When an isolated TiO2(101) slab of 6 cation layers cleaved from bulk anatase (I41/amd) (p(2×1), clean surfaces, 2 substitutional Y at Ti sites with 1 O vacancy per 39 Å² cell, dopants in the middle of the film) is calculated with PBEsol on r2SCAN+rVV10 geometries (remark: not checked against measurements), the solution energy (taking up bixbyite Y2O3 and giving off rutile TiO2) is 1.015 eV per Y and the doping-induced change in vacuum-level offset (absolute value) is 0.16 eV.
We ran PBEsol on r2SCAN+rVV10 geometries on a free-standing (111) film of 6 cation layers cut from polar orthorhombic (Pca21) HfO2 (polar axis c, 1×2 cell, with 2 × (OH⁻ added on the positive face and H⁺ added on the negative face), doped with 2 Y for Hf and 1 O vacancy per 90 Å² cell, dopants in the outermost cation layer at the polarization's negative face) (remark: not checked against measurements) and found that its dopant solution energy (bixbyite Y2O3 consumed, monoclinic HfO2 formed) is -0.643 eV per Y.